Computed values

compound & system & theory & remark & result \\
\hline
gaseous AsH2(OH) & name: hydroxyarsine & binary-encounter-Bethe (BEB) theory on Hartree-Fock orbitals with an ωB97M-V threshold & this method missed its lab check & peak total electron-impact ionisation cross-section 6.09 Å² \\
amorphous indium zinc oxide with an atomic In:Zn ratio of 1:2 & O atom (bonded to 2 In and 1 Zn; 3.71 Å from the defect) at an O vacancy holding one H (charge -1; as H on metal; the missing O was bonded to 1 In and 3 Zn; nearest metals Zn at 1.9 Å, Zn at 2.1 Å, In at 2.3 Å, Zn at 2.4 Å and Zn at 2.8 Å) & LAK on r2SCAN geometries & such values missed their lab check; a learned potential made the glass; it may ionize in a larger cell; metals trap two of the electrons, and in HSE06 such forms are almost never as stable as charge +1 & ¹⁷O quadrupolar coupling constant C_Q 3.18 MHz \\
reaction Mo((CH3)3CNH)((CH3)3CN)N* → Mo((CH3)3CN)2N* + H* on Mo/N-terminated β-Mo2N(001) & - & harmonic transition-state theory on RPBE//rev-vdW-DF2 & the program warned about an electronic state; the barrier may be far too high, as the path may not begin at the reactant's lowest pose & base-10 logarithm of the forward reaction rate constant in s⁻¹ at 200 °C 0.1; base-10 logarithm of the forward reaction rate constant in s⁻¹ at 300 °C 2.4; base-10 logarithm of the forward reaction rate constant in s⁻¹ at 400 °C 4.1; log10 of the reverse reaction rate per site in s⁻¹ at unit coverages and 300 °C 3.3 \\
B-doped silica glass with B/Si = 4/15 (simulated as Si30B8O72) & one He atom, at one cell's lowest site, centred 2.92 Å from the nearest atom of the undisturbed glass, closest contact He to O 2.93 Å & r2SCAN+rVV10 & not checked against measurements; the glass is a bond-switching model & E_sol (vs. free gas, < 0 if bound) -0.04 eV; ZPE correction to the solution energy 0.02 eV \\